DFT results

HSE06 on r2SCAN geometries run on amorphous gallium-zinc oxide (1:5 Ga:Zn), Zn atom (bonded to 5 O; to 4 O without the defect; 3.83 Å from the defect) at an O vacancy (charge +2; the missing O was bonded to 4 Zn; nearest metals Zn at 1.6 Å, Zn at 1.9 Å, Zn at 2.2 Å, Zn at 2.5 Å and Zn at 3.1 Å) (remark: such values missed their lab check; a learned potential made the glass; includes a lasting rearrangement of the glass; the sign means little, as η is near 1) finished: quadrupole coupling C_Q of ⁶⁷Zn = -16.9 MHz